Computed values

6-atom tungsten nucleus on the clean GaN(10-10) surface, most stable structure located, not reacted with the substrate by rev-vdW-DF2 (remark: the same calculation in r2SCAN+rVV10 missed its lab check; the intact adatom is only metastable; a larger cell may hold a lower, longer shape; rests on an intact structure that is metastable against reacting with the surface) -> energy to remove one atom from the cluster as an isolated adatom 2.27 eV
CH2NN adsorbed on Pt(111) by rev-vdW-DF2 (remark: this method missed its lab check) -> formation energy (gas-phase references: CH4, NH3, H2) 2.97 eV
amorphous indium zinc oxide with an atomic In:Zn ratio of 1:1, O atom (bonded to 2 In and 1 Zn; 3.28 Å from the defect) at an O vacancy (charge 0; the missing O was bonded to 2 In and 2 Zn; nearest metals Zn at 1.7 Å, In at 1.8 Å, In at 2.1 Å, Zn at 2.3 Å and Zn at 3.0 Å) by DFT-r2SCAN (remark: not checked against measurements; a learned potential made the glass; with the core hole its sign may differ) -> ΔE_B(O 1s, initial state) with respect to the pristine-film O average -0.21 eV, O 1s binding energy shift in the initial-state approximation, relative to the same atom without the defect -0.07 eV
clean In2O3(111), bixbyite (D5_3) structure, ligand transfer O* + SOF2 → O-SOF* + F*, which hands F to a top In atom (originally bonded to 5 O), surface area of 1.78 nm² per cell by r²SCAN+rVV10 -> transition-state Bader charge of the reacting In atom 2.00 e, transition-state Bader charge of the reacting O atom -1.21 e, transition-state Bader charge of the reacting S atom 2.36 e, transition-state Bader charge of the reacting F atom -0.70 e
gaseous RhF2, name: rhodium difluoride by G0W0@ωB97X-D3(BJ)//ωB97X-D3(BJ) (remark: not checked against measurements) -> E_B of occupied level 1 (numbered from the HOMO, degenerate levels grouped) 10.9 eV, E_B of occupied level 2 (numbered from the HOMO, degenerate levels grouped) 11.1 eV, E_B of occupied level 3 (numbered from the HOMO, degenerate levels grouped) 12.2 eV, E_B of occupied level 4 (numbered from the HOMO, degenerate levels grouped) 12.7 eV, E_B of occupied level 5 (numbered from the HOMO, degenerate levels grouped) 14.0 eV, E_B of occupied level 6 (numbered from the HOMO, degenerate levels grouped) 14.5 eV
HfO2 in Pca21, Sr on Hf's site next to Sr on Hf's site, charge 0, spin 1, about C1 symmetry, nucleus: Sr with 8 O at 2.31 to 3.09 Å, part of the defect, 3.35 Å from the atom with the most spin by DFT-HSE06 (remark: the electron may be partly the host's own; the isotropic part lacks core polarization) -> principal HFCC A(⁸⁷Sr), smallest in magnitude -0.03 MHz, strontium-87 hyperfine tensor eigenvalue with the middle absolute value 0.05 MHz, strontium-87 hyperfine tensor eigenvalue with the largest absolute value 0.08 MHz
fluorinated anatase TiO2(101), with 10.3 F per nm², reaction Ti(HCOO)* + 3 F* → Ti vacancy + TiF3(HCOO)(g) at a top Ti atom (originally bonded to 4 O and 2 F), 1.16 nm² cell by HSE06-D3(BJ)//r²SCAN+rVV10 (remark: not checked against measurements) -> energy change on desorption of the etch product 3.68 eV
clean Ru(0001), band of the antisymmetric W-F stretch of F bonded to Ru and W (the higher in wavenumber of 2 such; one mode per cell) at the reacting site after the step WF6 → WF5* + F*, in-plane cell area of 1.0 nm² by DFT-PBEsol (remark: not checked against measurements; the product may have lower forms) -> IR intensity per cell with the field normal to the surface 0.0 km/mol
Ge in Fd-3m, ordered alloy with P on 1 of 16 Ge sites, neutral Ge15P cell of symmetry F-43m, in shear on (111) along [11-2], other stresses relaxed by DFT-r2SCAN -> bond length d of the most stretched Ge–Ge pair at a shear strain of 0% 2.468 Å, bond length d of the most stretched Ge–Ge pair at a shear strain of 1.4% 2.472 Å, bond length d of the most stretched Ge–Ge pair at a shear strain of 3.5% 2.477 Å, bond length d of the most stretched Ge–Ge pair at a shear strain of 7% 2.485 Å, bond length d of the most stretched Ge–Ge pair at a shear strain of 10.5% 2.492 Å, bond length d of the most stretched Ge–Ge pair at a shear strain of 14% 2.498 Å
free-standing single-layer graphene, one impact of a neutral 5 eV Cl atom, normal incidence, impact parameters 1.10 Å and 1.11 Å to two topmost C atoms, T = 0 K, at maximum force on the projectile by RPBE on r²SCAN geometries (remark: not checked against measurements; one trajectory, not a mean) -> potential energy U, with U = 0 for the slab at rest and the projectile infinitely far away 3.33 eV
surface reaction Rh(cyclo[CCH2CH2CHCHCH2CH2CH])_ads → Rh_ads + cyclo[CCH2CH2CHCHCH2CH2CH]_ads on Rh(100) by RPBE//rev-vdW-DF2 -> barrier height from the adsorbed reactant to the transition state 1.44 eV
bare θ-TaN(0001), ending in Ta, surface Ta atom (bonded to 3 N, and to O of the adsorbate; level with the adsorbate-free surface's top heavy atom; one of 3 alike) beside reacted iPrOH (split into C3H7O (on Ta) and H (on Ta)), coverage 1.12 per nm² by r²SCAN on r²SCAN+rVV10 geometries (remark: the surface is metastable, as it has a lower form; other products may be lower) -> net Bader charge of the tantalum atom in the ground state 1.02 e, QTAIM charge of Ta in the presence of the core hole, including the hole's charge 0.40 e
monoclinic ZrO2(010) sandwiched between TiN(001) electrodes with an excess of 5.5 O atoms/nm², O atom (bonded to 2 Zr at 1.91 to 2.05 Å with an angle of 139°; 1.6 Å from the defect's centre; 2.6 Å into the monoclinic ZrO2(010) from the electrode's outer plane) at an O vacancy (4.2 Å into the monoclinic ZrO2(010) from the electrode's outer plane) in a stack by r²SCAN ΔSCF (remark: atoms' shifts narrowly missed their lab check; one small model of the interface; the shift's zero is unsure by a few tenths of an eV) -> O 1s core-level binding-energy shift ΔE_B from the mean peak position 3 to 5.5 Å from the metal in monoclinic ZrO2(010) with the defect absent 0.11 eV
single interstitial Be atom in a-Ta40W35Si25, relaxed from the largest voids, site-averaged by RPBE on r²SCAN geometries (remark: not checked against measurements; a learned potential made the glass; the glass settled further at some sites) -> insertion energy relative to bulk Be -0.10 eV
Mo in Im-3m, no. 229, Ti-P complex formed by replacing two Mo atoms with one Ti and one P, 108-atom host supercell by DFT-r2SCAN (remark: this method missed its lab check on indium's pairs in Cu and Ag) -> binding energy of the lowest-energy configuration found (positive = attractive) 0.016 eV
vapor-phase ligand metathesis of NbBr5 with SiH(CH3)3 giving NbHBr4 and SiBr(CH3)3 by ωB97X-D3(BJ) -> singlet TS entropy relative to isolated reactants (T = 298 K, p = 1 bar) -176.9 J/(mol K), zero-point energy correction to the activation enthalpy from separated reactants (singlet pathway) 3.8 kJ mol⁻¹
8-formula-unit perovskite SrHfO3 cell containing 1 Bi and 1 Li in place of Sr atoms, unstressed, most stable arrangement identified, Pm space group, pseudo-cubic notation with a ≤ b ≤ c by r²SCAN+rVV10 (remark: not checked against measurements; includes local shifts around the defects) -> average polar shift of Hf in the a direction 0.054 Å, average b-axis polar displacement of hafnium atoms 0.030 Å, site-averaged Hf polar displacement δ_c 0.000 Å
β-Ga2O3 in C2/m, no. 12, Ge atom occupying a Ga lattice site complexed with a Fe atom occupying a Ga lattice site, lowest-energy configuration for each charge state by DFT-r2SCAN (remark: the supercell may bias an open shell's anisotropy; not checked against measurements) -> minimum principal component of the elastic dipole tensor for q = 0 (positive = expansive) 2.8 eV, intermediate eigenvalue of the elastic dipole tensor in charge state 0 (positive for lattice expansion) 4.3 eV, elastic dipole tensor, max. principal value (q = 0, > 0 for expansion) 5.4 eV
O-deficient, Zn-doped monoclinic ZrO2 (P21/c), 3.12% of cation sites holding Zn and 1.56% of O sites empty for charge neutrality, epitaxially strained to the (001) plane of the polar phase at -2% biaxial strain, in its own lowest-energy orientation, single Zr31ZnO63 SQS by HSE06 on r²SCAN+rVV10 geometries (remark: not checked against measurements) -> HOMO offset relative to the polar Pca2_1 film, with levels aligned at the anions -0.09 eV, conduction band minimum relative to that of the polar Pca21 film (aligned at the anions) 0.09 eV
m-ZrO2(-111), clean surface, reaction Zr(dmae)2* + Hdmae(g) → Zr(dmae)3* + H* (on O) (dmae = 2-dimethylaminoethoxide) at a top Zr atom (originally bonded to 6 O), surface area of 1.33 nm² per cell by ωB97M-V//r²SCAN+rVV10 (remark: not checked against measurements; a state may be metastable; crowded by its periodic images) -> reaction energy of ligand uptake -1.44 eV
SiH2Cl2* dissociation to SiHCl2* + H* on the (10-12) face of Si-terminated NbSi2 carrying 3.9 N(CH3)2 per nm², in-plane cell area 1.53 nm² by rev-vdW-DF2 (remark: this method missed its lab check on clean surfaces' barriers; the surface itself rearranges; the layer rearranges into a higher form than its reference, and a lower one may exist; getting through the layer probably has a higher barrier) -> reverse E_a relative to isolated adsorbed products 0.29 eV, transition-state energy referenced to the vapour-phase reactant -0.23 eV
Ta(NMe2)5 adsorbed on bare β-Si3N4(0001), coverage 0.67 per nm², reacted: split into TaC8H23N4 (on N and Si), H (on N) and C2H6N (on Si), 1 Ta-N and 1 C-H bonds opened by HSE06-D3//r²SCAN+rVV10 (remark: not checked against measurements; the surface is metastable, as it has a lower form; other products may be lower) -> ΔE_ads, reactive, from the gas phase (exothermic < 0) -6.14 eV
Ni(EtCp)2 adsorbed on Al/Ni-terminated NiAl(110) precovered with 2.4 (EtCp) per nm², 1.64 nm² cell by optB88-vdW//rev-vdW-DF2 (remark: the same calculation in rev-vdW-DF2 missed its lab check on clean surfaces; the search may have missed a lower arrangement of the layer) -> surface binding energy of the adsorbate, E_b (negative if bound) -1.21 eV, change in adsorbate binding energy from the clean surface (positive = weakened, negative = strengthened) -0.07 eV
zinc-blende GaAs in F-43m, Zr on Ga's site, in its lowest form at each charge by DFT-HSE06 -> isotropic elastic dipole in charge state +1 with the Fermi level at the VBM (positive for lattice expansion) 6.5 eV
amorphous gallium zinc oxide with an atomic Ga:Zn ratio of 1:1, Zn atom (bonded to 4 O; 3.94 Å from the defect) at an O vacancy (charge +2; the missing O was bonded to 1 Ga and 2 Zn; nearest metals Zn at 2.5 Å, Zn at 2.5 Å, Ga at 2.8 Å, Ga at 3.1 Å and Ga at 3.4 Å) by LAK on r²SCAN geometries (remark: such values missed their lab check; a learned potential made the glass; includes a lasting rearrangement of the glass) -> ⁶⁷Zn quadrupole coupling C_Q (eQV_zz/h) 16.7 MHz
clean TiC(100), etch step CCl4(g) → CCl3 (on 2 Ti) + Cl (on 1 Ti), where the CCl3 is held only through its Cl, with no bond from its C to the surface (CCl4 breaking its C-Cl bond), surface area of 1.21 nm² per cell by r²SCAN+rVV10 -> zero-point energy contribution to the activation energy from the adsorbed state -0.04 eV, zero-point energy correction to the transition-state energy, relative to the separated reactants -0.03 eV, ZPE correction to the adsorption energy before reaction 0.02 eV, zero-point vibrational energy correction to the reaction energy, separated reactants to product -0.02 eV
gaseous i-Si4H10, name: isotetrasilane by binary-encounter-Bethe (BEB) theory on G0W0 levels//ωB97X-D3(BJ) (remark: not checked against measurements) -> total electron-impact ionization cross section at 100 eV 16.6 Å², total electron-impact ionization cross section at 200 eV 12.0 Å², total electron-impact ionization cross section at 500 eV 6.58 Å², total electron-impact ionization cross section at 1000 eV 3.87 Å²
2H-AlN, interstitial H complexed with a Zn atom occupying an Al lattice site, spin magnetic moments of 1 and 0 μB in charge states -1 and -2, respectively by DFT-r2SCAN (remark: one charge is never the lowest (negative U); the pair isn't bound at some charges; such values missed their lab check) -> photoluminescence linewidth at 0 K for recombination of a conduction-band electron with the defect in charge state -1 0.78 eV, emission bandwidth at 0 K for hole capture by a center of charge -2 0.59 eV
gaseous Cr(CO)5(CNMe), name: pentacarbonyl(methyl isocyanide)chromium by ωB97M-V//ωB97X-D3(BJ) (remark: the double hybrid and the other functionals disagree) -> IP_vert 7.37 eV
cation-deficient rocksalt ZnO with 4.17% Ce and 4.17% compensating vacancies on the cation sublattice, 0 GPa, Zn44Ce2O48 quasirandom supercell, single configuration by r²SCAN+rVV10 -> effective coordination number of Ce 5.6, mean bond length around Ce 2.234 Å, effective coordination number of Zn 5.9, mean bond length around Zn 2.126 Å, effective coordination number of O 5.7, mean bond length around O 2.130 Å
entrance complex for the Ir(PF3)4 + CH4 abstraction channel of the gas-phase IrH(PF3)4 + CH3 reaction, spin doublet by PBE0-D3(BJ)//ωB97X-D3(BJ) (remark: not checked against measurements; strong spin-orbit coupling is left out) -> 298 K enthalpy referenced to the isolated reactants -5.4 kJ mol⁻¹
CuInP2S6-type monolayer of CuYP2Se6, uniform polarization switching, lattice not relaxed along the path by HSE06 on r²SCAN+rVV10 geometries (remark: not checked against measurements; not at this method's own saddle) -> uniform polarization reversal barrier 40.81 meV per 10-atom cell